Computed values

crystal & space group & functional & result \\
\hline
LiScPtSn & F$\bar{4}$3m & r2SCAN+rVV10 & net spin moment 0.00 μB per atom \\
LiCaPdGe & Pnma & r2SCAN meta-GGA & formation enthalpy -0.56 eV per atom \\